Calculated properties

- AlIr₆Cr₅ (Immm, #71): r²SCAN plasma frequency ωp 3.04 eV, vF,rms 2.64 ×10⁵ m/s, ρ·λ 15.1 ×10⁻¹⁶ Ω m², ħω_p,min 2.10 eV, highest plasma frequency ωp in any direction 3.42 eV, ρλ product along the best axis 11.9 ×10⁻¹⁶ Ω m²
- UYTl₂S₄ (P2/m, #10): r2SCAN+rVV10 shifted to the HSE06 gap refractive index along the b axis at 589 nm 1.65, real part of the refractive index for E ∥ a at 589 nm 2.21, index of refraction at 589 nm for light polarized perpendicular to the ab-plane 2.57
- CrAl₂AcO₆ (C2/c, #15): HSE theoretical smallest direct gap 4.71 eV, theoretical band gap including spin-orbit coupling 4.62 eV
- KRb₂At₃ (P3̄m1, #164): r2SCAN+rVV10 energy offset between the first and second valence bands 0.00 eV
- Co₂CuNaF₈ (Cmmm, #65): r2SCAN+U formation energy per atom -2.27 eV atom⁻¹
- RaPoO3 (P21/m): r2SCAN+rVV10 DOS effective mass md* of the conduction band 2.8 m_e, effective density of states at the conduction band edge at 300 K 1.2e+20 cm^-3, E_CB2 − E_CB1 1.06 eV, valence-band hole effective mass 0.54 m_e, hole DOS effective mass 3.3 m_e, effective density of states at the valence band edge at 300 K 1.5e+20 cm^-3
- Zr₃CP (Cmcm, #63): r²SCAN closest Zr–C contact distance 2.29 Å, closest Zr–P contact distance 2.65 Å
- Li₂OHAt (Pnma, #62): r2SCAN shifted to the HSE06 gap threshold energy for direct absorption of 1 per micrometer 4.39 eV, theoretical energy difference ΔE (absorption onset minus band gap) 0.06 eV, threshold energy for direct absorption of 10 per micrometer 5.06 eV, α_dir(589 nm) 0.00 per μm, photovoltaic efficiency limit of a 0.5 μm film from direct optical transitions 0.0 %